Within LAK with a full core hole on r²SCAN geometries, an O atom (of a hydroxyl; neighbours Ga at 2.12 Å (which has 5 O), In at 2.23 Å (6 O), In at 2.27 Å (5 O); H at 0.964 Å; 0.96 Å from the defect) at interstitial H (charge +1; as a hydroxyl; nearest metals In at 2.6 Å, Ga at 2.6 Å, In at 3.0 Å, Ga at 3.0 Å and Zn at 3.5 Å) in low-density a-InGaZnO$_{4}$ model with ρ = 5.53 g·cm⁻³ (spectrum broadened by 1 eV, photon energies calibrated using the experimental ZnO peak) (remark: not checked against measurements; a learned potential made the glass; includes a lasting rearrangement of the glass) is found to have a peak cross-section of the O K-edge absorption (1st of 3 peaks) of 1.34 Mb, a peak cross-section of the O K-edge absorption (2nd of 3 peaks) of 0.62 Mb and a peak cross-section of the O K-edge absorption (3rd of 3 peaks) of 0.51 Mb.